First-principles data

- Ni₃BeSi₄ (space group No. 2): r2SCAN meta-GGA modulus of rigidity (G) 87 GPa, Young's modulus E 224 GPa
- ZrTaN3 (space group P1): r2SCAN meta-GGA crystallographic density Dx 8.43 g/cm³, E_compound − E_competing phases -25 meV per atom, crystal binding energy relative to isolated atoms 7.15 eV atom⁻¹
- TiGeRuO₆ (space group No. 7): r2SCAN meta-GGA volume 10.1 Å3/atom
- Te₂S (space group No. 5): r²SCAN+rVV10 crystallographic density Dx 5.31 g/cm³, E_compound − E_competing phases 19 meV per atom, crystal binding energy relative to isolated atoms 2.68 eV atom⁻¹
- Ni₃Fe₆TeO₁₅ (space group No. 155): r²SCAN+U bulk modulus B 201 GPa
- RbLuCl₃ (space group No. 194): HSEsol volume 28.3 Å3/atom
- Co₂PtCu₂ (space group No. 123): r2SCAN meta-GGA ΔHf -0.08 eV atom⁻¹
- Li3MgNiZn3P4 (space group P-43m), double counting: fixed, kelvin: 600: PBEsol+DMFT at 600 K with a fixed double counting spectral weight on magnetic ions normalised to the total at the poorer edge of the DMFT energy gap, assigned 0 if there is no gap or a broad band sets it 47 %
- Ba₂Zn₁₁Mn₂As₂Te₆Se₆ (space group No. 115): r²SCAN+rVV10 magnetic moment per atom 0.00 Bohr magnetons per atom
- MnInGaAlO₆ (space group No. 157): r2SCAN meta-GGA (remark: the magnetic order is undecided) largest atom-resolved magnetic moment 2.99 Bohr magnetons, Js 0.15 T, energy of the lowest non-ferromagnetic order relative to the ferromagnetic state -163 meV per magnetic atom
- TiTa₂N₂ (space group No. 166): r2SCAN meta-GGA ΔHf -1.34 eV atom⁻¹
- Eu3Cu2Se4 (space group P3): r2SCAN meta-GGA crystallographic density Dx 6.60 g/cm³, E_compound − E_competing phases 113 meV per atom, crystal binding energy relative to isolated atoms 4.24 eV atom⁻¹, density of states at the Fermi energy 0.78 per eV per atom
- ScZrO₂N (space group No. 73): r²SCAN+rVV10 crystallographic density Dx 4.86 g/cm³, E_compound − E_competing phases 40 meV per atom, crystal binding energy relative to isolated atoms 7.29 eV atom⁻¹
- La₂MnN₂ (space group No. 139): r2SCAN meta-GGA modulus of rigidity (G) 66 GPa, Young's modulus E 163 GPa
- Co₄MnO₈ (space group No. 14): r2SCAN meta-GGA theoretical VBM–CBM gap 0.87 eV
- Zn₂BeWN₄ (space group No. 82): r2SCAN meta-GGA volume 10.9 Å3/atom
- Pd2O3 (space group P2/m): r2SCAN meta-GGA magnetic moment per atom 0.00 Bohr magnetons per atom
- Si2O3F2 (space group P6mm): r2SCAN meta-GGA volume 16.6 Å3/atom
- MoTe (space group No. 62): r²SCAN+rVV10 ΔHf 0.18 eV atom⁻¹
- marcasite NaO₂: r²SCANh theoretical smallest direct gap 2.05 eV, crystallographic density Dx 2.32 g/cm³, E_compound − E_competing phases -48 meV per atom [measured: density 2.25 g/cm³ (marcasite type (III), below -77 C)]
- Ga₃VO₇ (space group No. 5), (010) facet: r2SCAN meta-GGA surface energy γ 0.97 J m-2
- Bi2O3 (space group Pnma): r2SCAN meta-GGA magnetic moment per atom 0.00 Bohr magnetons per atom
- Mn2O(AsO4) (space group C2/c): a test of r²SCAN's magnetic order (no splitting calculated) HSE06-calculated average altermagnetic (AM) splitting of opposite-spin bands 0.000 eV
- ScAlB₂O₆ (space group No. 15): r2SCAN meta-GGA bulk modulus B 233 GPa